DFT results

intermetallic NbRu2Al (space group #225), +0.5% isotropic strain within the (001) plane by r2SCAN => density 9.116 g/cm³, mean distance to the nearest neighbour 2.671 Å, shortest distance from Ru to its first shell of neighbours 2.671 Å, longest distance from Ru to its first shell of neighbours 2.671 Å, strain normal to the (001) plane -0.336 %
silver aluminum telluride (space group #31), +1.6% biaxial strain parallel to (100), zero out-of-plane strain by SCAN+rVV10 (remark: doubtful: the gap is so narrow that the bands may be crossed or inverted) => calculated smallest direct gap 0.177 eV [observed: unstrained AgAlTe2 (chalcopyrite, I-42d): band gap = 2.27 eV (300 K)]
ordered LiMg0.5Zn0.5 (space group #225) by LDA (remark: without LO-TO splitting) => highest zone-center phonon frequency 373 cm⁻¹
ordered Sn0.5Si0.125Ge0.375 (space group #8), +1% uniaxial deformation along [001] by r2SCAN+rVV10 => volume 28.2 Å³ per atom
intermetallic RuPtZnAl (space group #216) by HSE06 => bulk modulus 213 GPa
Ge1 In2 Mg1 N4 (space group #82) by PBEsol => elastic constant C13 118.5 GPa, elastic constant C33 198.3 GPa, elastic constant C44 98.69 GPa, Poisson's ratio (Hill average) 0.298, longitudinal speed of sound in a polycrystal 6.326 km/s, transverse speed of sound in a polycrystal 3.394 km/s
titanium sulfide (Ti3S) (space group #167) by rev-vdW-DF2 => volume 16.9 Å³ per atom
rhombohedral LaCuO3, +2.4% uniaxial deformation along [11-20] by r2SCAN => calculated band gap 0.00 eV
Al1 S1 Sb1 Zn1 (space group #160) by MGGAC => hole mass (harmonic mean over directions) 0.296 m_e
pyrite-type ruthenium disulfide, pressure: 6 GPa by HSE06 => calculated band gap 1.74 eV [observed: RuS2 (Pa-3) at ambient pressure: band gap = 1.3 eV (indirect)]
LuHI (space group R-3m) by PET-MAD-S 1.6 (machine-learned potential) (remark: doubtful: it includes the strain energy of another functional's geometry) => formation energy -1.05 eV per atom
tantalum sulfide (Ta2S5) (space group #12) by PBEsol => volume 29.4 Å³ per atom
intermetallic Pt4Pd6LiZn (space group #139) by r2SCAN => volume 14.5 Å³ per atom
ordered Hg0.25Zn0.75Se0.25Te0.75 (space group #160), pressure: 1 GPa by Stillinger-Weber (force field) (remark: without LO-TO splitting) => highest zone-center phonon frequency 307 cm⁻¹
ordered Hg0.5Zn0.5Se (space group #186) by PBEsol => lowest optical phonon at the zone centre (negative if imaginary) 22.52 cm⁻¹, mean lattice thermal conductivity at 300 K 1.708 W/(m K), lattice thermal conductivity across the c axis at 300 K 1.949 W/(m K), mean lattice thermal conductivity at 300 K with a single isotope of each element 1.725 W/(m K)
anticotunnite lithium oxide, +2.4% biaxial strain parallel to (001), zero out-of-plane strain by vdW-DF3-opt1 => energy relative to the unstrained cell 5.197 meV/atom, mean in-plane stress, positive in tension 4.415 GPa